- tetragonal Mg2PdNi (space group P4/mmm): WC (remark: doubtful) average electron speed at the Fermi level 5.692 10⁵ m/s
- B2 iron monosilicide, +1% biaxial strain parallel to (110): TM (remark: doubtful) average electron speed at the Fermi level 1.519 10⁵ m/s
- Hf2PdIr (space group Fm-3m): r2SCAN (remark: doubtful) average electron speed at the Fermi level 4.919 10⁵ m/s
- cubic Pd3Cd (space group Pm-3m): mTASK (remark: doubtful) average electron speed at the Fermi level 3.641 10⁵ m/s
- rhombohedral Ba2PtGa (space group R3m): WC (remark: doubtful) average electron speed at the Fermi level 2.571 10⁵ m/s
- tetragonal Y2PtNi (space group P4/mmm): r2SCAN (remark: doubtful) average electron speed at the Fermi level 6.358 10⁵ m/s
- L1₂-ordered Pt3Ag: PBEsol average electron speed at the Fermi level 4.334 10⁵ m/s
- In2Al (space group P4/mmm): SCAN (remark: doubtful) average electron speed at the Fermi level 9.814 10⁵ m/s
- tetragonal Cu2GaSi (space group P4/mmm), in the unit cell of Ni2GaSi: PBEsol (remark: doubtful) average electron speed at the Fermi level 8.625 10⁵ m/s
- L10 NiFe (space group P4/mmm): LDA (remark: doubtful) average electron speed at the Fermi level 3.571 10⁵ m/s
- 4H-Cu (space group P63/mmc): PBEsol (remark: doubtful) average electron speed at the Fermi level 9.795 10⁵ m/s
- tetragonal Mg2CoAg (space group P4/mmm), in the unit cell of Mg2PtAg: SCAN+rVV10 (remark: doubtful) average electron speed at the Fermi level 8.495 10⁵ m/s
- TiNbGaAl (space group Pmmm), +1% biaxial strain in the (100) plane: HSE06 average electron speed at the Fermi level 6.169 10⁵ m/s, elastic strain energy 1.511 meV per atom, half-trace of the in-plane stress tensor (compression negative) 1.079 GPa
- orthorhombic W2RuNi (space group Pmm2), uniaxial strain ∥ [001]: -1%: r2SCAN average electron speed at the Fermi level 3.671 10⁵ m/s, elastic strain energy 1.518 meV per atom, stress along the uniaxial loading direction (positive for tension) -3.384 GPa
- tetragonal In2SnPb (space group I-4m2), uniaxial strain ∥ [010]: -2%: r2SCAN (remark: doubtful) average electron speed at the Fermi level 10.07 10⁵ m/s
- B2 AlPt: LDA (remark: doubtful) average electron speed at the Fermi level 9.309 10⁵ m/s
- TiIn (space group P21/m): HSE06 (remark: doubtful) average electron speed at the Fermi level 3.554 10⁵ m/s
- tetragonal Zn2AgGa (space group P4/mmm): r2SCAN (remark: doubtful) average electron speed at the Fermi level 11.62 10⁵ m/s
- HfAgGa2 (space group P4/mmm), on the lattice of NbAgGa2: LDA (remark: doubtful) average electron speed at the Fermi level 7.154 10⁵ m/s
- PtAgCu (space group I4mm): AM05 (remark: doubtful) average electron speed at the Fermi level 8.064 10⁵ m/s
- tetragonal indium monoantimonide (InSb) (space group P4/nmm): HISS (remark: doubtful) average electron speed at the Fermi level 6.027 10⁵ m/s
- MoNi (space group P21/m): r2SCAN (remark: doubtful) average electron speed at the Fermi level 3.363 10⁵ m/s
- ω-titanium, ε = +2.4% along [1-100], all other strain components zero: SG4 average electron speed at the Fermi level 2.101 10⁵ m/s, elastic strain energy 4.719 meV per atom, stress along the uniaxial loading direction (positive for tension) 4.709 GPa
- cubic Sr2Rh (space group Fm-3m): PBEsol average electron speed at the Fermi level 3.317 10⁵ m/s, unscreened plasma energy averaged over polarisation directions 3.330 eV, orientation-averaged ρλ product 16.16 10⁻¹⁶ Ω m²